r2SCAN predicts that hydrogen at an interstitial site in Nb2N (space group P-31m) (another low-lying interstitial site, hydrogen adjacent to 6 niobium and 2 nitrogen atoms, 2.17 Å from the nearest niobium position in the perfect crystal) has a vibrational energy ħω of H in the fixed host (lowest of three modes) of 92 meV, a vibrational energy ħω of H in the fixed host (middle of three modes) of 92 meV and a vibrational energy ħω of H in the fixed host (highest of three modes) of 143 meV.